Computed values

According to DFT (r2SCAN), oxygen interstitial defect in amorphous In-Ga-Zn oxide of metal composition In:Ga:Zn = 2:1:1 (charge -2, as an oxide ion, with O bonded to In at 2.09 Å, In at 2.10 Å, In at 2.23 Å, Zn at 2.32 Å) (remark: a learned potential made the glass) has a highest local vibrational mode frequency of the defect (harmonic, frozen host) of 566 cm-1 and a Bader effective charge of that O of -1.29 e.
According to DFT (r2SCAN), the Cl dopant at the O site of amorphous In-Zn-O with cation ratio In:Zn = 1:3 (charge +1, as a chloride ion, with Cl bonded to Zn at 2.32 Å, Zn at 2.46 Å, Zn at 2.56 Å) (remark: a learned potential made the glass) has a highest local vibrational mode frequency of the defect (harmonic, frozen host) of 249 cm-1 and a Bader effective charge of that Cl of -0.66 e.